Simulation summary

calcium niobium oxide (Ca3NbO6) (P21/c) by r2SCAN => average volume of calcium atoms by Bader partitioning 11.7 Å^3, average volume of niobium atoms by Bader partitioning 8.8 Å^3, average volume of oxygen atoms by Bader partitioning 14.8 Å^3